DFT results

[GGA-PBEsol] tetragonal SrMgSe2(1 1 0) surface (No. 123), film 14.8 angstroms in thickness: ionization potential (IP) = 4.44 eV
[DFT-LDA] alpha-cristobalite-like CO2(1 0 0) surface, film 4.1 angstroms in thickness: ionization potential (IP) = 8.36 eV
[rev-vdW-DF2] hexagonal KSnAs(10-10) surface (No. 186), film 7.1 angstroms in thickness: ionization potential (IP) = 3.16 eV
[r2SCAN meta-GGA] trigonal Cd2SeTe(11-20) surface (No. 156), film 4.5 angstroms in thickness: ionization potential (IP) = 5.98 eV
[GGA-PBEsol] tetragonal SiGeO4(1 1 0) surface (No. 109), film 6.5 angstroms in thickness: ionization potential (IP) = 8.51 eV
[HSE06 hybrid DFT] trigonal Sc2InN3(10-10) surface (No. 164), film 8.4 angstroms in thickness: ionization potential (IP) = 4.01 eV
[GGA-PBE] ferroelectric LiNbO3 (R3c), (11-20) surface, 7.7 Å film: ionization potential (IP) = 7.13 eV
[HSE06@PBE] wurtzite SiGe (P63mc), (11-20) surface, 7.9 Å film, hydrogen-capped: ionization potential (IP) = 5.10 eV
[r2SCAN meta-GGA] alpha-As2Te3 (No. 12), sheet, 2 ML: ionization potential (IP) = 4.83 eV
[GGA-PBEsol] monoclinic NaLiS2(0 1 0) surface (No. 12), film 11.4 angstroms in thickness: ionization potential (IP) = 4.74 eV
[HSE06@PBE] orthorhombic HInO2(1 0 0) surface (No. 31), film 9.9 angstroms in thickness: ionization potential (IP) = 7.83 eV
[GGA-PBE] orthorhombic BaAg2SnSe4(0 0 1) surface (No. 23), film 12.9 angstroms in thickness: ionization potential (IP) = 4.83 eV